{"compound": "Cs₂NaCo(CN)₆", "space_group": "P2₁/c", "method": "DFT-r2SCAN", "effective mass of holes at 13° to the a-axis [m_e]": 16, "hole mass along the b-axis [m_e]": 16, "m_h* (13° from c*) [m_e]": 19}
{"compound": "Rb₂PrCl₅", "space_group": "Pnma", "method": "r2SCAN+rVV10", "hole eff. mass (a direction) [m_e]": 7.1, "hole mass along the b-axis [m_e]": 12, "hole eff. mass (c direction) [m_e]": 24}
{"compound": "C₄H₂KN₅O₆", "space_group": "P2₁/c", "method": "r2SCAN+rVV10", "hole effective mass at 27° from [101] [m_e]": 15, "hole mass along the b-axis [m_e]": 23, "hole effective mass at 3° from [101̄] [m_e]": 44}
{"compound": "CmHSe", "space_group": "P-6m2", "method": "DFT-r2SCAN", "hole effective mass in the ab plane [m_e]": 0.29, "hole eff. mass (c direction) [m_e]": 1.8}
{"compound": "TlCuAsCl₆", "space_group": "C2", "method": "r2SCAN+rVV10", "hole effective mass m_h* at 4° from [001] [m_e]": 1.2, "hole mass along the b-axis [m_e]": 2.7, "hole mass 4° off the bc-plane normal [m_e]": 2.8}
{"compound": "K6Cd2O5", "space_group": "Cm", "method": "DFT-r2SCAN", "hole mass along the b-axis [m_e]": 14, "effective mass of holes at 18° to the a-axis [m_e]": 19}
{"compound": "Rb3Pb2NpS6", "space_group": "C2/m", "method": "r2SCAN+rVV10", "hole mass along the b-axis [m_e]": 1.2, "effective mass of holes at 6° to the a-axis [m_e]": 2.9, "m_h* (6° from c*) [m_e]": 22}
{"compound": "Pu₄PCl₅", "space_group": "C2/m", "method": "r2SCAN+rVV10", "hole mass along the b-axis [m_e]": 0.89, "hole effective mass at 5° from [101̄] [m_e]": 14}